amorphous In-Ga-Zn oxide (In:Ga:Zn = 10:1:1), In atom (bonded to 5 O at 2.11 to 2.21 Å), defect-free, quenched sample 7 by r²SCAN (remark: such values missed their lab check, which had only other elements; a learned potential made the glass) => quadrupole coupling constant C_Q of ¹¹⁵In 189 MHz, EFG asymmetry parameter η 0.47
a-InGaZnO4, In atom (bonded to 5 O; 2.74 Å from the defect) at an O vacancy holding one H (charge -1; as H on metal; the missing O was bonded to 1 Ga and 3 Zn; nearest metals Zn at 1.6 Å, Zn at 1.8 Å, Ga at 1.9 Å, Zn at 2.0 Å and In at 3.4 Å) by r²SCAN (remark: such values missed their lab check, which had only other elements; a learned potential made the glass; metals trap two of the electrons, and in HSE06 such forms are almost never as stable as charge +1) => quadrupole coupling constant C_Q of ¹¹⁵In 219 MHz, EFG asymmetry parameter η 0.46
a-InGaZnO (In:Ga:Zn = 3:2:1), In atom (bonded to 6 O at 2.13 to 2.29 Å), melt-quench model no. 5, without defects by r²SCAN (remark: such values missed their lab check, which had only other elements; a learned potential made the glass) => quadrupole coupling constant C_Q of ¹¹⁵In -173 MHz, EFG asymmetry parameter η 0.48
amorphous InZnO_x (In/Zn = 5/1), In atom (bonded to 5 O at 2.04 to 2.23 Å) (the higher in coupling of 2 such), melt-quench model no. 5, without defects by r²SCAN (remark: such values missed their lab check, which had only other elements; a learned potential made the glass) => quadrupole coupling constant C_Q of ¹¹⁵In 132 MHz, EFG asymmetry parameter η 0.42
amorphous InZnO_x (In/Zn = 2/1), In atom (bonded to 6 O; 3.34 Å from the defect) at an O vacancy (charge 0; the missing O was bonded to 4 In; nearest metals In at 2.0 Å, In at 2.0 Å, In at 2.5 Å, In at 2.6 Å and In at 3.3 Å) by r²SCAN (remark: such values missed their lab check, which had only other elements; a learned potential made the glass; it may ionize in a larger cell; includes a lasting rearrangement of the glass) => quadrupole coupling constant C_Q of ¹¹⁵In 201 MHz, EFG asymmetry parameter η 0.27
amorphous InGaO_x (In/Ga = 2/1), In atom (bonded to 6 O; 2.73 Å from the defect) at interstitial H (charge -1; as a hydroxyl; nearest metals In at 2.5 Å, Ga at 2.6 Å, In at 2.6 Å, In at 2.7 Å and In at 3.3 Å) by HSE06 on r2SCAN geometries (remark: such values missed their lab check, which had only other elements; a learned potential made the glass; metals trap two of the electrons, and in HSE06 such forms are almost never as stable as charge +1) => quadrupole coupling constant C_Q of ¹¹⁵In -297 MHz
a-InGaZnO (In:Ga:Zn = 4:1:1), In atom (with a share of the trapped electrons; neighbours O at 2.06, 2.15 and 2.15 Å; nearest metal In at 2.74 Å; 4.9 Å from the defect) at interstitial H (charge -1; as a hydroxyl; nearest metals Zn at 2.5 Å, In at 2.5 Å, In at 2.7 Å, In at 2.8 Å and In at 3.0 Å) by r²SCAN (remark: such values missed their lab check, which had only other elements; a learned potential made the glass; metals trap two of the electrons, and in HSE06 such forms are almost never as stable as charge +1; includes a lasting rearrangement of the glass) => quadrupole coupling constant C_Q of ¹¹⁵In -344 MHz, EFG asymmetry parameter η 0.65
amorphous InZnO_x (In/Zn = 1/2), In atom (with a share of the trapped electrons; neighbours O at 2.10, 2.13, 2.17 and 2.18 Å; nearest metal In at 2.91 Å; 2.94 Å from the defect) at interstitial H (charge -1; as a hydroxyl; nearest metals Zn at 2.5 Å, Zn at 2.6 Å, Zn at 2.7 Å, Zn at 2.8 Å and Zn at 2.9 Å) by r²SCAN (remark: such values missed their lab check, which had only other elements; a learned potential made the glass; it may ionize in a larger cell; metals trap two of the electrons, and in HSE06 such forms are almost never as stable as charge +1; includes a lasting rearrangement of the glass; the sign means little, as η is near 1) => quadrupole coupling constant C_Q of ¹¹⁵In 103 MHz, EFG asymmetry parameter η 0.80
amorphous In-Ga-Zn oxide (In:Ga:Zn = 3:1:1), In atom (bonded to 6 O; to 5 O without the defect; 2.75 Å from the defect) at interstitial H (charge -1; as a hydroxyl; nearest metals Ga at 2.6 Å, Ga at 2.7 Å, In at 2.7 Å, In at 2.8 Å and In at 3.2 Å) by HSE06 on r2SCAN geometries (remark: such values missed their lab check, which had only other elements; a learned potential made the glass; metals trap two of the electrons, and in HSE06 such forms are almost never as stable as charge +1) => quadrupole coupling constant C_Q of ¹¹⁵In -154 MHz
a-InGaZnO (In:Ga:Zn = 5:1:6), In atom (bonded to 6 O; 3.49 Å from the defect) at an O vacancy with one H 2.0 Å away (charge -1; as H on metal; the missing O was bonded to 1 In, 1 Ga and 1 Zn; the metals nearest to the vacant site are Zn at 1.6 Å, Ga at 1.7 Å, In at 2.3 Å, Zn at 3.4 Å and In at 3.4 Å) by LAK on r2SCAN geometries (remark: such values missed their lab check, which had only other elements; a learned potential made the glass; it may ionize in a larger cell; metals trap two of the electrons, and in HSE06 such forms are almost never as stable as charge +1) => quadrupole coupling constant C_Q of ¹¹⁵In 235 MHz
amorphous In-Ga oxide (In:Ga = 3:1), In atom (bonded to 4 O and 1 H; to 5 O without the defect; 1.97 Å from the defect) at an O vacancy holding one H (charge -1; as H on metal; the missing O was bonded to 3 In and 1 Ga; nearest metals In at 2.1 Å, In at 2.2 Å, Ga at 2.5 Å, In at 2.7 Å and In at 3.6 Å) by LAK on r2SCAN geometries (remark: such values missed their lab check, which had only other elements; a learned potential made the glass; it may ionize in a larger cell; metals trap two of the electrons, and in HSE06 such forms are almost never as stable as charge +1) => quadrupole coupling constant C_Q of ¹¹⁵In 249 MHz
a-InGaZnO (In:Ga:Zn = 2:3:1), In atom (bonded to 5 O; to 6 O without the defect; 2.81 Å from the defect) at interstitial H (charge -1; as H on metal; nearest metals In at 1.9 Å, In at 1.9 Å, In at 2.8 Å, Ga at 3.0 Å and Ga at 3.1 Å) by HSE06 on r2SCAN geometries (remark: such values missed their lab check, which had only other elements; a learned potential made the glass; usually not the lowest form at this charge; includes a lasting rearrangement of the glass) => quadrupole coupling constant C_Q of ¹¹⁵In 232 MHz
a-InGaZnO (In:Ga:Zn = 2:1:1), In atom (bonded to 5 O; to 6 O without the defect; 3.80 Å from the defect) at interstitial H (charge -1; as a hydroxyl; nearest metals In at 2.4 Å, Ga at 2.5 Å, In at 2.8 Å, In at 2.8 Å and In at 3.2 Å) by r²SCAN (remark: such values missed their lab check, which had only other elements; a learned potential made the glass; it may ionize in a larger cell; metals trap two of the electrons, and in HSE06 such forms are almost never as stable as charge +1; includes a lasting rearrangement of the glass) => quadrupole coupling constant C_Q of ¹¹⁵In 236 MHz, EFG asymmetry parameter η 0.46